DFT results

r²SCAN gives Y2AgO4 [#139] an interband ε2 (0.5 eV) of 0.00, an interband ε2 (0.75 eV) of 0.00, an interband ε2 (1 eV) of 0.00, an interband ε2 (1.25 eV) of 0.00, an interband ε2 (1.5 eV) of 0.04 and an interband ε2 (2 eV) of 0.10.
r²SCAN predicts that Sc4SbS2 [#63] has an interband ε2 (3 eV) of 6.1 and an interband ε2 (5 eV) of 6.1.